According to rev-vdW-DF2, the reaction Rh(acac)(CO)2* → Rh(CO)2* + acac* on Rh(211) precovered with 7.9 O per nm² (1.78 nm² cell, acac: acetylacetonate) (remark: this method missed its lab check on clean surfaces' barriers; the surface itself rearranges; DFT didn't follow the whole path) has an activation energy from the adsorbed reactant of 0.73 eV and a transition-state energy relative to the gas-phase reactant of -0.83 eV.

At the RPBE//rev-vdW-DF2 level, the conversion of adsorbed Ir(acac)3 into adsorbed Ir(CH3C(O)CC(CH3)O)(acac)2 plus adsorbed H on Ir(111) covered beforehand with 3.7 CH3 per nm² (1.61 nm² cell, acac: acetylacetonate) (remark: the reactant is unbound in this method, so this means little) shows an activation energy from the adsorbed reactant of 0.55 eV.

At the rev-vdW-DF2 level, the decomposition of Al(CH3)3* to Al(CH3)2* + CH3* on PF3-covered Al/Ni-terminated NiAl(110) at 2.1 PF3/nm² (in-plane cell area 0.94 nm²) (remark: this method missed its lab check on clean surfaces' barriers) shows an activation energy from the adsorbed reactant of 0.12 eV, a transition-state energy relative to the gas-phase reactant of -0.75 eV and a transition-state destabilization relative to the clean surface, both energies referenced to the gas (positive = less stable) of 0.03 eV.

According to rev-vdW-DF2, the reaction Ta((CH3)3CN)(N(CH3)2)3(NH2)* → Ta((CH3)3CN)(N(CH3)2)3* + NH2* on N-terminated ε-TaN(10-11) (remark: this method missed its lab check) has an activation energy from the adsorbed reactant of 0.26 eV.